Calculated properties

According to r2SCAN, pyrochlore Hg2Nb2O7 has a mass density of 8.06 g/cm3, an energy above the convex hull of competing phases of -11 meV per atom and an atomization energy per atom of 5.06 eV/atom.